DFT results

An ordered monolayer of the amine C4H11N (R-NH2 → RNH2*, R = butyl) on clean nickel (111) surface (molecules packed at 4.81 per nm², 1 to a cell) was studied in optB88-vdW on rev-vdW-DF2 geometries (remark: not checked against measurements; uncertain by about 0.2 μB), where its spin moment change Δms of the FM slab on coating equals -0.2 μB per molecule.